{"formula": "Ga2Mn2C", "sg": "P63/mmc", "xc": "r²SCAN", "D_calc [g cm⁻³]": 6.89, "E_compound − E_competing phases [meV per atom]": 83, "cohesive energy [eV/atom]": 4.06, "DOS(EF) [per eV per atom]": 0.37}